First-principles data

compound	case	theory	remark	initial-state energy on the reaction path, measured from the bare neutral dangling bond and isolated HF [eV]	energy at the top of the minimum-energy path relative to the unreacted neutral dangling bond and isolated HF [eV]
interfacial Ge dangling bond (Si₂Ge back-bonds) at SiO2 on unstrained Si0.75Ge0.25(001)	0.9 Å into the Si0.75Ge0.25 from interface 1, total charge 0, reaction: Ge• + HF → Ge-F + H	HSE	one path at one site in one model; the released atom ends up bonded, not free; not checked against measurements	-0.05	1.34